DFT results

We ran HSE on a (10-10) slab of hexagonal VMoSi (No. 189) (slab thickness = 17.2 Å) (remark: doubtful: it includes the strain energy of another functional's geometry) and found that its surface energy is 2.65 J m⁻².

When a substitutional N impurity at the O site (N_O) (site 4 of 4) in monoclinic Ti3VO8 (No. 10) (site fraction 1/32) is calculated with HSE, the theoretical widest DOS gap near the Fermi level EF is 2.642 eV, the theoretical occupied-unoccupied gap is 2.642 eV, the total magnetic moment per cell is 3 Bohr magnetons and the maximum spin magnetic moment on a single atom is 0.858 Bohr magnetons.

When tetragonal RuCo4In2Ga (No. 107) is calculated with GGA-PBEsol, the electronic density of states near the Fermi level (within about 0.4 eV) is 0.929 states/eV per atom, the spin polarisation of the electronic states near the Fermi level is -20.49 %, the maximum spin magnetic moment on a single atom is 1.257 Bohr magnetons and the enthalpy of mixing ΔH_mix from the P4/mmm end members RuCo4Ga3 and RuCo4In3 is 39.52 meV/atom.

When orthorhombic V3Cu (No. 65) is calculated with GGA-PBEsol, the average volume per atom is 12.5 A^3/atom.

When a neutral In vacancy (6-fold site) in Cu2In3 (P-3m1) (30-atom cell) is calculated with r2SCAN+SOC, the electronic density of states near the Fermi level (within about 0.4 eV) is 0.336 states/eV per atom.

We ran HSE on a substitutional Se impurity at the P site (SeP) (site 2 of 2) in triclinic Ga2NP (No. 1) (site fraction 1/8) (remark: doubtful: it includes the strain energy of another functional's geometry) and found that its energy of substitution is 0.68 eV.

When the (110) surface of CsPSSe2 (Immm) (11.4 Å film) is calculated with HISS, the CBM depth below vacuum is 2.87 eV.

When a neutral Sn monovacancy (VSn) in tetragonal BeCdSn2As4 (No. 121) (32-atom simulation cell) is calculated with HSE, the theoretical widest DOS gap near the Fermi level EF is 0.274 eV and the theoretical occupied-unoccupied gap is 0.000 eV.

When monoclinic tungsten diarsenide (WAs2) (No. 12) is calculated with HSE03, the electronic density of states near the Fermi level (within about 0.4 eV) is 0.325 states/eV per atom.

We ran r2SCAN+rVV10 on YMnGeO5 (P-1) and found that its maximum spin magnetic moment on a single atom is 3.366 Bohr magnetons.

When a (100) slab of tetragonal V7Sn (No. 139) (slab thickness = 8.5 Å) is calculated with GGA-PBEsol, the surface energy is 2.41 J m⁻².

When a substitutional P impurity at the S site (PS) (next to 3 In and 1 Rh) in orthorhombic RhIn2S4 (No. 74) (site fraction 1/16) is calculated with r²SCAN, the electronic density of states near the Fermi level (within about 0.4 eV) is 0.245 states/eV per atom.